[vdW-DF2] LiNbO3-type zinc metatitanate, calcium dopant on a titanium site, 1/8 substitution (remark: doubtful: it includes the strain energy of another functional's geometry): ΔE_sub = 4.88 eV
[r2SCAN+SOC] CaHfIr (P4/nmm), (100) face, film 4.5 angstroms in thickness (remark: doubtful: it includes the strain energy of another functional's geometry): γ_surf = 1.09 J m-2
[PBEsol] Mg2AgInS4 (Cm), (010) surface, 10.1 Å film: γ_surf = 0.49 J m-2
[r²SCAN] Mg2InBi (Pmmn), (100) face, film 8.0 angstroms in thickness (remark: doubtful: the k-mesh, or the interpolation on it, may be too coarse): E_vac − E_F = 3.62 eV
[AM05] Mg3Y3CuZn2 (P-62m), (10-10) face, film 6.4 angstroms in thickness: electronic density of states near the Fermi level (within about 0.2 eV) = 1.154 states/eV per atom
[HSE06] Nb2IrCo3 (P63/mmc): electronic density of states near the Fermi level (within about 0.4 eV) = 0.772 states/eV per atom
[HSE12] La2Sb (Pnma), (001) face, film 5.2 angstroms in thickness (remark: doubtful: it includes the strain energy of another functional's geometry): γ_surf = 0.87 J m-2
[BEEF-vdW] Mn4ZnGaC2 (P-6m2), (11-20) face, film 5.7 angstroms in thickness (remark: doubtful: it includes the strain energy of another functional's geometry): γ_surf = 1.98 J m-2
[PET-OMat-S (machine-learned potential)] Ti6In2N (P-3m1) (remark: doubtful: the cell is unstable against strain in DFT): G_Hill = 57.83 GPa, VRH-averaged elastic modulus E = 148.6 GPa, elastic modulus C11 = 188.4 GPa, elastic modulus C12 = 75.83 GPa, elastic modulus C13 = 71.12 GPa, elastic modulus C33 = 228.2 GPa
[HSE06+D3(BJ)] Ta4MoS3Se7 (Cm), antimony dopant on a sulfur site (site 1 of 3), 1/9 substitution (remark: doubtful: this method may have relaxed the cell to another structure than the given one): ΔE_sub = 2.48 eV
[PBEsol+DMFT] AuCoF6 (P-1), sheet, 1 layer: maximum PM-phase persistent d-shell moment = 3.776 Bohr magnetons, maximum short-time (τ = 0) d-shell moment = 3.804 Bohr magnetons
[HSE06] CsK2RhO2 (I4/mmm), neutral potassium vacancy, 30-site supercell: computed largest spacing between adjacent energy levels near the Fermi level = 2.538 eV, computed energy of the lowest unoccupied state relative to the highest occupied state = 0.000 eV, net spin magnetisation per cell = 11 Bohr magnetons, largest single-site spin moment (m_max) = 1.256 Bohr magnetons
[HSE06] BaTa2S6 (C2/m): unit-cell edge length a = 11.85 Å, b lattice parameter = 4.715 Å, lattice constant c = 9.401 Å, calculated density = 4.734 g/cm3, average nearest-neighbor distance ⟨d_NN⟩ = 2.404 Å, angle β between the conventional lattice vectors a and c = 112.5 deg
[r²SCAN] hcp Ni (P63/mmc), Mn substituting for Ni, 1 in 36: ΔE_sub = -0.85 eV
[HSE06] Sc2Au3Ag (P4mm): computed band-gap energy = 0.00 eV
[HSE06] weberite-type MgAg2InF7, aluminum dopant on an indium site, 1/4 substitution (remark: doubtful: it includes the strain energy of another functional's geometry): ΔE_sub = -4.34 eV